At the RPBE on rescaled r²SCAN geometries level, a pair of substitutional magnesium (replacing copper) and interstitial carbon atoms in Cu in Fm3̄m, cubic (108-site cell, d_pair = 4.04 Å, 1 host neighbor in common, CN(C–Cu) = 6) (remark: not checked against measurements) shows a binding energy (positive for attraction) of 0.014 eV.